First-principles data

T-phase (P42/nmc) ZrO2 (001) film with 6 layers of metal ions and vacuum on both sides, indexed on a 3.6 × 3.6 × 5.2 Å cell, with 2 H2O taken up on each face per 26 Å² cell by HSE06 on r²SCAN+rVV10 geometries (remark: the same calculation in r2SCAN+rVV10 missed its lab check; the film left that phase as it relaxed, and what it became depends on the search) -> binding energy per adsorbed H2O relative to the pristine film (negative for favorable binding) -1.233 eV
unsupported 2-cation-layer (111) slab cleaved from ferroelectric o-HfO2 (Pca21), polar axis c, with 4 H2O taken up on each face per 45 Å² cell by r²SCAN on r²SCAN+rVV10 geometries (remark: the same calculation in r2SCAN+rVV10 missed its lab check; includes the effect of the field from its faces' net charge) -> binding energy per adsorbed H2O relative to the pristine film (negative for favorable binding) -1.166 eV
a free-standing (100) film of 8 cation layers cut from tetragonal (P42/nmc) Hf0.5Zr0.5O2, indexed on a 3.6 × 3.6 × 5.2 Å cell, Hf and Zr in alternate planes, with 3 × (O replaced by 2 F) on each face per 37 Å² cell by LDA on r²SCAN+rVV10 geometries (remark: not checked against measurements; it may have no barrier to the lower form; rough, as the bare film leaves this phase; only metastable) -> reaction energy ΔEr of the pristine film with HF, releasing H2O, per O replaced by 2 F (negative if favourable) -1.777 eV